Simulation summary

formula & case & theory & remark & dissociation energy D_0 [eV] \\
\hline
HfCl$_{2}$⁻ formation by gas-phase elimination of atomic O from HfOCl$_{2}$⁻ & - & ωB97M-V//ωB97X-D3(BJ) & not checked against measurements & 7.91 \\
gas-phase fragmentation reaction [InF(NH$_{2}$)]⁺ → [NH$_{2}$]⁺ + InF & - & ωB97M-V//ωB97X-D3(BJ) & not checked against measurements & 4.19 \\
gas-phase elimination of atomic chlorine from AlHCl⁺ yielding AlH⁺ & - & ωB97M-V//ωB97X-D3(BJ) & not checked against measurements & 4.41 \\
gas-phase dissociation SiBr(OMe)⁺ → SiBr + OCH3⁺ (rearranged) & - & ωB97M-V//ωB97X-D3(BJ) & not checked against measurements & 2.95 \\
Fe(CO)$_{4}$⁻ formation by gas-phase elimination of atomic F from FeF(CO)$_{4}$⁻ & - & ωB97M-V//ωB97X-D3(BJ) & not checked against measurements; far from the other functionals; the double hybrid and the other functionals disagree & 4.08 \\
the gas-phase dissociation GeCl2I2⁻ → GeCl2I⁻ + I & - & ωB97M-V//ωB97X-D3(BJ) & not checked against measurements & 0.95 \\
formation of rearranged SnI$_{2}$⁺ from SnClI$_{2}$⁺ by Cl-atom loss in the gas phase & - & ωB97M-V//ωB97X-D3(BJ) & not checked against measurements & 2.89 \\
the gas-phase dissociation ZrCl3(NH2)⁺ → ZrCl2(NH2)⁺ + Cl & - & ωB97M-V//ωB97X-D3(BJ) & not checked against measurements & 2.32 \\
gas-phase dissociation BMeBr⁻ → BMe + Br⁻ & - & ωB97M-V//ωB97X-D3(BJ) & not checked against measurements & 0.76 \\
unimolecular decomposition of the free NiI cation to I + Ni⁺ & - & ωB97M-V//ωB97X-D3(BJ) & not checked against measurements; includes a large, rough spin-orbit shift; the double hybrid and the other functionals disagree; a ground state's spin is unsure & 1.87 \\
gas-phase dissociation SiH2(NEt2)2⁺ → SiH(NEt2)2⁺ + H & - & ωB97M-V//ωB97X-D3(BJ) & not checked against measurements & 1.58 \\
gas-phase dissociation SiF3(OiPr)⁺ → SiF2(OiPr)⁺ + F & - & ωB97M-V//ωB97X-D3(BJ) & not checked against measurements & 4.11 \\
HfO⁻ formation by gas-phase elimination of atomic O from HfO$_{2}$⁻ & - & ωB97M-V//ωB97X-D3(BJ) & not checked against measurements & 6.82 \\
gas-phase dissociation SiCl3(Me-amd)⁺ → SiCl3⁺ + Me-amd & Me-amd: N,N'-dimethylacetamidinato & ωB97M-V//ωB97X-D3(BJ) & not checked against measurements & 3.68 \\
gas-phase elimination of atomic hydrogen from NHCl⁺ yielding NCl⁺ & - & ωB97M-V//ωB97X-D3(BJ) & not checked against measurements; a ground state's spin is unsure & 3.68 \\
gas-phase dissociation SnH2(NMe2)2⁻ → SnH(NMe2)2⁻ + H & - & ωB97M-V//ωB97X-D3(BJ) & not checked against measurements; the ion is at best metastable & 0.90 \\
gas-phase dissociation SnF4(AsH3)⁺ (in loosely held pieces) → SnF3(AsH3) + F⁺ & - & ωB97M-V//ωB97X-D3(BJ) & not checked against measurements & 12.31 \\
the gas-phase dissociation RhH(CO)⁻ → Rh(CO) + H⁻ & - & ωB97M-V//ωB97X-D3(BJ) & not checked against measurements & 3.14 \\
the gas-phase dissociation AlCl(NHtBu)⁻ → AlCl + NHtBu⁻ & - & ωB97M-V//ωB97X-D3(BJ) & not checked against measurements & 3.12 \\
the gas-phase dissociation Ga(EtCp)Me2⁺ (rearranged) → GaMe2⁺ + EtCp & - & ωB97M-V//ωB97X-D3(BJ) & not checked against measurements & 1.44 \\
gas-phase dissociation InH3(OMe2)⁺ (rearranged) → InH3 + Me2O⁺ & - & ωB97M-V//ωB97X-D3(BJ) & not checked against measurements; DFT may falsely share the charge between the ion's pieces & 1.74 \\
gas-phase elimination of atomic iodine from HfCl$_{3}$I⁺ yielding HfCl$_{3}$⁺ & - & ωB97M-V//ωB97X-D3(BJ) & not checked against measurements & 1.53 \\
gas-phase dissociation B(NMe3)⁺ → B⁺ + NMe3 & - & ωB97M-V//ωB97X-D3(BJ) & not checked against measurements & 4.10 \\
MnO⁻ formation by gas-phase elimination of atomic O from MnO$_{2}$⁻ & - & ωB97M-V//ωB97X-D3(BJ) & not checked against measurements; unsure, as CCSD(T) disagrees & 4.92 \\